SrLaFeTiO6 (F-43m), +0.75% uniaxial strain along [111] / LAK / density of states N(E) averaged over approximately E$_F$ ± 0.2 eV: 0.548 states/eV per atom / spin polarisation in the vicinity of the Fermi level: -36.55 % / largest atomic spin magnetic moment: 2.246 Bohr magnetons
Ag (Im-3m) / PBEsol (remark: doubtful) / density of states N(E) averaged over approximately E$_F$ ± 0.2 eV: 0.278 states/eV per atom
B2 RuAl (Pm-3m) / LDA / density of states N(E) averaged over approximately E$_F$ ± 0.2 eV: 0.803 states/eV per atom / mean Fermi velocity ⟨v$_F$⟩: 5.517 10⁵ m/s
hcp Pt (P63/mmc) / PBE (remark: doubtful) / density of states N(E) averaged over approximately E$_F$ ± 0.2 eV: 1.942 states/eV per atom
L12 Pt$_3$Ga, ε_[001] = +3%, uniaxial / revTPSS / density of states N(E) averaged over approximately E$_F$ ± 0.2 eV: 0.656 states/eV per atom / mean Fermi velocity ⟨v$_F$⟩: 3.511 10⁵ m/s / σ (uniaxial, tension positive): 6.637 GPa
Ti$_4$Mo$_2$BN (P-3m1), lattice fixed to that of Zr$_4$Mo$_2$BN / LAK / density of states N(E) averaged over approximately E$_F$ ± 0.2 eV: 1.187 states/eV per atom
Ru$_2$CoNiAl$_4$ (R-3m), ε_[0001] = +3.6%, uniaxial / PBEsol / density of states N(E) averaged over approximately E$_F$ ± 0.2 eV: 0.228 states/eV per atom
CrZrHfN$_3$ (I4mm), lattice fixed to that of CrTiHfN$_3$ / SCAN / density of states N(E) averaged over approximately E$_F$ ± 0.2 eV: 0.282 states/eV per atom / spin polarisation in the vicinity of the Fermi level: -16.70 % / largest atomic spin magnetic moment: 2.232 Bohr magnetons
NiAsS (Immm) / PBE / density of states N(E) averaged over approximately E$_F$ ± 0.2 eV: 0.344 states/eV per atom
Zr6NiTe2 (P-62m), +2.4% biaxial strain in the (0001) plane / LAK / density of states N(E) averaged over approximately E$_F$ ± 0.2 eV: 0.585 states/eV per atom
CaHg$_3$ (Pm-3m) / PBE / density of states N(E) averaged over approximately E$_F$ ± 0.2 eV: 0.481 states/eV per atom / mean Fermi velocity ⟨v$_F$⟩: 8.383 10⁵ m/s
NbW$_2$S$_6$, nanosheet, biaxially strained in plane by -2% / PBE / density of states N(E) averaged over approximately E$_F$ ± 0.2 eV: 0.453 states/eV per atom
GeSi$_4$C$_4$Sn (R3m) / GFN1-xTB (tight binding) / density of states N(E) averaged over approximately E$_F$ ± 0.2 eV: 0.097 states/eV per atom
Ge$_2$V$_2$Te$_5$ (P-3m1) / PBEsol (remark: doubtful) / density of states N(E) averaged over approximately E$_F$ ± 0.2 eV: 0.833 states/eV per atom
CoNi$_4$Al$_5$ (P4/mmm), ε_[100] = +0.5%, uniaxial / r²SCAN / density of states N(E) averaged over approximately E$_F$ ± 0.2 eV: 0.447 states/eV per atom
YAl2 (Fd-3m) / WC / density of states N(E) averaged over approximately E$_F$ ± 0.2 eV: 0.618 states/eV per atom
cubic double perovskite Ba$_2$CaOsO$_6$ / revPBE / density of states N(E) averaged over approximately E$_F$ ± 0.2 eV: 0.461 states/eV per atom / spin polarisation in the vicinity of the Fermi level: 87.62 % / largest atomic spin magnetic moment: 0.832 Bohr magnetons
SbBN2 (R3m) / PBEsol / density of states N(E) averaged over approximately E$_F$ ± 0.2 eV: 0.231 states/eV per atom / mean Fermi velocity ⟨v$_F$⟩: 4.960 10⁵ m/s
HfZr$_3$N$_4$ (Cmmm), [100]–[001] shear strain: +1.12% / MS2 / density of states N(E) averaged over approximately E$_F$ ± 0.2 eV: 0.331 states/eV per atom
Hf3Cu4As2 (P-62m) / r²SCAN / density of states N(E) averaged over approximately E$_F$ ± 0.2 eV: 0.340 states/eV per atom
In$_2$Te$_3$, nanosheet, biaxially strained in plane by -2% / SCAN / density of states N(E) averaged over approximately E$_F$ ± 0.2 eV: 0.353 states/eV per atom
famatinite-type Cu$_3$AsSe$_4$ / r²SCAN / density of states N(E) averaged over approximately E$_F$ ± 0.2 eV: 0.283 states/eV per atom
Na4In2SbAs (P4/mmm) / PBE (remark: doubtful) / density of states N(E) averaged over approximately E$_F$ ± 0.2 eV: 0.478 states/eV per atom
MoReSe4 (P-6m2), on the lattice of MoReS4 / PBE / density of states N(E) averaged over approximately E$_F$ ± 0.2 eV: 0.452 states/eV per atom
delta-WN (P-6m2) / r²SCAN / density of states N(E) averaged over approximately E$_F$ ± 0.2 eV: 0.485 states/eV per atom / mean Fermi velocity ⟨v$_F$⟩: 7.380 10⁵ m/s
PbSiCSn (P3m1), lattice fixed to that of GeSiCSn / LDA / density of states N(E) averaged over approximately E$_F$ ± 0.2 eV: 0.335 states/eV per atom
Pd$_2$IrNiGe$_2$ (P-6m2) / LDA / density of states N(E) averaged over approximately E$_F$ ± 0.2 eV: 0.491 states/eV per atom
Ga2S2Se (P-3m1) / r2SCAN+D3(BJ) / density of states N(E) averaged over approximately E$_F$ ± 0.2 eV: 0.282 states/eV per atom
InGaNSb (Pmc21), +1% uniaxial strain along [001] / MS2 / density of states N(E) averaged over approximately E$_F$ ± 0.2 eV: 0.115 states/eV per atom
CuO (P42/mmc), +2% uniaxial strain along [100] / AM05 / density of states N(E) averaged over approximately E$_F$ ± 0.2 eV: 0.550 states/eV per atom / mean Fermi velocity ⟨v$_F$⟩: 2.999 10⁵ m/s
MoSi$_2$ (Fm-3m) / LDA / density of states N(E) averaged over approximately E$_F$ ± 0.2 eV: 0.768 states/eV per atom / mean Fermi velocity ⟨v$_F$⟩: 4.565 10⁵ m/s / ΔE relative to P6222: 841.5 meV atom⁻¹
BaMn2As2 (I4/mmm), -0.5% biaxial strain in the (001) plane / LDA (remark: doubtful) / density of states N(E) averaged over approximately E$_F$ ± 0.2 eV: 0.410 states/eV per atom